Computed values

Within HSE06 on r²SCAN geometries, an O atom (bonded to 1 In, 1 Ga and 2 Zn at 1.85 to 2.25 Å) in amorphous form of InGaZnO<sub>4</sub> (non-defective cell, melt-quench realization 5) (remark: such values missed their lab check; a learned potential made the glass) is found to have a quadrupole coupling C_Q of ¹⁷O of -2.57 MHz.